Simulation summary

Task: estimate the RPBE on r2SCAN geometries result for the K(Pd) defect in hexagonal Pd2Si (P-62m) (lowest-energy inequivalent site, rich limits bounded by the elemental phases or spontaneous vacancy formation, competing compounds not considered) (remark: not checked against measurements).
Answer: dissolution energy of K from bulk K (Pd-rich) 2.60 eV and dissolution energy of K from bulk K (Si-rich) 1.61 eV

Q: What does TASK on r2SCAN geometries give for InAlP2 (P-4m2) with Cd on 12.5% of the Al sites (1.4×10²¹ cm⁻³) (ordered alloy, periodic array of neutral dopants, at the undoped r2SCAN lattice, no spin-orbit coupling) (remark: not checked against measurements; the band is ill-defined at some k-points)?
A: The E_V − E_F is 0.221 eV and the conduction band edge energy measured from the Fermi level is 2.771 eV.

Q: What does HSE06 on r2SCAN geometries give for a Zn atom (neighbours O at 1.96, 2.00 and 2.01 Å; H at 1.60 Å; nearest metal Zn at 2.73 Å; 1.6 Å from the defect) at an O vacancy holding one H (charge -1; as H on metal; the missing O was bonded to 1 Ga and 2 Zn; nearest metals Zn at 1.6 Å, Ga at 1.7 Å, Zn at 2.1 Å, Zn at 3.2 Å and Ga at 3.3 Å) in amorphous phase of In-Ga-Zn-O with 1:1:2 cation stoichiometry (remark: such values missed their lab check; a learned potential made the glass; it may ionize in a larger cell; metals trap two of the electrons, and in HSE06 such forms are almost never as stable as charge +1)?
A: The electric quadrupole interaction constant C_Q(⁶⁷Zn) is -20.2 MHz and the η (EFG) is 0.63.

Task: estimate the HSE06-D3(BJ)//r2SCAN+rVV10 result for the reaction OH* + H* → H2O(g) (recombinative desorption) at an adatom and the nearest rest atom (N-H and Ga-OH) on otherwise H-covered GaN(0001)-2×2 with N adatoms (1.05 nm² cell) (remark: r2SCAN+rVV10 missed its lab check on barriers; the saddle may be that of another motion).
Answer: activation energy 2.66 eV